Simulation summary

Fe4Pt [I4/m, No. 87], Co dopant on a Pt site, 1 in every 5 substituted; HSE06 (remark: doubtful: it includes the strain energy of another functional's geometry); substitution energy E_sub: 0.3 eV